Calculated properties

Calculations on a freestanding (001)-oriented monoclinic HfO₂ (P21/c) thin film with a thickness of 4 cation layers (unpassivated) with LDA on r²SCAN+rVV10 geometries (remark: not checked against measurements) yield a γ_surf (mean of both faces) of 2.0 J/m2, an E − E(bulk monoclinic P21/c) of 808.1 meV per cation and a magnitude of the vacuum potential step across the slab of 0.00 eV. Calculations on a slab model of the tetragonal Hf₀.₅Zr₀.₅O₂ (001) surface (P42/nmc, free-standing, 6 cation layers) (indices based on a 3.6 × 3.6 × 5.2 Å unit cell, layered Hf/Zr ordering, 2 adsorbed HCl per face, 26 Å² surface cell) with one-shot HSE06 on r²SCAN+rVV10 orbitals and geometries (remark: not checked against measurements) yield a γ_surf (mean of both faces, relative to the crystal and free HCl at 0 K) of -0.1 J/m2, an excess energy over the bulk monoclinic (P21/c) polymorph and free HCl molecules at 0 K of 105.3 meV per cation, a parent bulk phase energy with the monoclinic (P21/c) bulk set to zero of 125.5 meV per cation and an adsorption energy per HCl relative to the bare film (negative if favorable) of -1.099 eV.